First-principles data

According to HSE06 at r2SCAN's lattice, a C interstitial in diamond cubic elemental silicon (space group Fd-3m, cubic) (charge -1, Cs symmetry, local vibrational mode: the highest of 2) has a harmonic vibrational frequency (64-site supercell, single k-point) of 1020 cm-1.

At the RPBE at r2SCAN's lattice level, a C substitutional on O paired with a C substitutional on Si in α-quartz silicon dioxide (charge +2, C1 symmetry, local vibrational mode: the 2nd highest of 4, mainly a stretch of O-C) (remark: its lab check passed, but had no case like this) shows a wave number within the harmonic approximation of 1509 cm-1.